Lu2Se3 (lutetium(III) selenide) (space group P-3m1, #164)
functional: r²SCAN+SOC
energy relative to the R-3c structure: 49.24 meV/atom